{"compound": "Ca₆S₅Se", "space_group": "C2/m, no. 12", "method": "LAK", "remark": "doubtful: it includes the strain energy of another functional's geometry", "ΔEf [eV atom⁻¹]": -2.42}
{"compound": "LaGaOTe₂", "space_group": "Pca2₁, no. 29", "method": "GAM", "remark": "doubtful: it includes the strain energy of another functional's geometry", "ΔEf [eV atom⁻¹]": -1.32}
{"compound": "MgAuGa", "space_group": "F4̄3m, no. 216", "method": "HSE", "ΔEf [eV atom⁻¹]": -0.39}
{"compound": "PtGeSe₂Te₂", "space_group": "P1̄, no. 2", "method": "r2SCAN-L", "remark": "doubtful: it includes the strain energy of another functional's geometry", "ΔEf [eV atom⁻¹]": -0.21}
{"compound": "Ni2ZnGe", "space_group": "Fm-3m", "method": "r²SCAN", "ΔEf [eV atom⁻¹]": -0.21}
{"compound": "BeZnSeTe", "space_group": "R3m", "method": "GGA-PBEsol", "ΔEf [eV atom⁻¹]": -0.53}
{"compound": "Cs₃RbPd₂TeSe₃", "space_group": "P1, no. 1", "method": "r²SCAN", "ΔEf [eV atom⁻¹]": -1.03}
{"compound": "BaMgYWO₆", "space_group": "Cm, no. 8", "method": "HSE", "ΔEf [eV atom⁻¹]": -2.65}